Computed values

## an adlayer of Me-amd on Al/Ni-terminated NiAl(110), 1.64 nm² cell, Me-amd: N,N'-dimethylacetamidinate
optB88-vdW//rev-vdW-DF2 results
remark: not checked against measurements; the surface itself rearranges; at best metastable in rev-vdW-DF2; a forced packing, past saturation
coverage-dependent average formation energy per adsorbate, θ = 4.9 nm⁻², relative to CH$_{4}$, NH$_{3}$ and H$_{2}$ in the gas phase: 4.67 eV

## gaseous MnCp, name: (cyclopentadienyl)manganese
binary-encounter-Bethe (BEB) theory on Hartree-Fock orbitals with an ωB97M-V threshold results
remark: not checked against measurements; Hartree-Fock's electronic state may differ from DFT's
total electron-impact ionization cross section at 50 eV: 13.9 Å²
total electron-impact ionization cross section at 70 eV: 14.4 Å²
total electron-impact ionization cross section at 100 eV: 13.9 Å²
total electron-impact ionization cross section at 200 eV: 11.1 Å²
total electron-impact ionization cross section at 500 eV: 6.63 Å²
total electron-impact ionization cross section at 1000 eV: 4.07 Å²

## pristine (001) facet of m-HfO$_{2}$, O atom (bonded to Mo, and to Hf of the surface) of intact adsorbed MoO2Cl2, coverage = 0.95/nm2
r2SCAN ΔSCF on r2SCAN+rVV10 geometries results
remark: not checked against measurements; the surface is metastable, as it has a lower form; partly dissociated, with a bond stretched by over 18%; at best metastable, as a reacted form is lower; a bond of the surface opens
O 1s core-level shift with respect to Mo-bound O in gaseous MoO$_{2}$Cl$_{2}$: -2.01 eV
initial-state component of the O 1s binding energy shift with respect to O bound to Mo in gaseous MoO$_{2}$Cl$_{2}$: -0.64 eV
screening term in ΔE$_{B}$(O 1s) relative to Mo-bound O in MoO$_{2}$Cl$_{2}$(g): -1.37 eV

## cubic MgO [Fm-3m], Mg primary knock-on atom (PKA), PKA bonded to 6 O, 184-atom supercell, T = 0 K, recoil about 3° off [100] and 3° from the direction to a bonded neighbor, impact parameter 0.1 Å with the O atom 2.1 Å ahead, single trajectory at a PKA energy of 117 eV
r2SCAN molecular dynamics results
displacement of the primary knock-on atom from its lattice site at 34.3 fs: 2.56 Å
displacement of the primary knock-on atom from its lattice site at 51.47 fs: 3.19 Å
displacement of the primary knock-on atom from its lattice site at 76.3 fs: 3.53 Å
displacement of the primary knock-on atom from its lattice site at 113.99 fs: 4.30 Å
displacement of the primary knock-on atom from its lattice site at 171.57 fs: 4.12 Å
displacement of the primary knock-on atom from its lattice site at 257.46 fs: 4.00 Å